{"formula": "hydroxylated monoclinic HfO2(-111), with 2.3 terminal OH, 2.3 bridging OH and 2.3 H2O per nm²", "case": "surface Hf atom (bonded to 6 O, and to F of the adsorbate; 2.4 Å below the adsorbate-free surface's top heavy atom) beside reacted HF (split into F (on Hf) and H (on O)), coverage 0.76 per nm²", "xc": "r²SCAN ΔSCF on r²SCAN+rVV10 geometries", "remark": "its lab check passed, but had no case like this; its calibration, in a metal, may not carry over; other products may be lower; less sure for a transition metal in a compound", "Hf 4f7/2 BE (vs. E_vac of the adsorbate-free surface, one-point calibration to experiment) [eV]": 21.07}